formula; symmetry; method; net magnetization [μ_B/atom]
trigonal Ba₈PtHf₇O₂₄; P3̄m1, #164; DFT (r2SCAN); 0.00